[r²SCAN on HSE06 geometries] wurtzite AlN [P63mc], Ca on Al's site next to Li on Al's site, charge 0, spin 1/2, about C1 symmetry, nucleus: N with 4 Al at 1.88 to 1.90 Å, 3.49 Å from the atom with the most spin: ¹⁴N nuclear quadrupole coupling constant = 0.17 MHz, Voronoi spin population of the atom = 0.031 electrons
[HSE06 (relaxed in HSE06)] V_O in amorphous In-Ga-Zn-O (In:Ga:Zn = 1:1:4 at. ratio), model 4 (156 atoms/cell) (remark: a learned potential made the glass; not checked against measurements; the RPA puts such levels lower in energy; corrected for the glass's own relaxation): trap depth below E_C of the (+2/0) level, with the energetically preferred site taken for each charge = 0.05 eV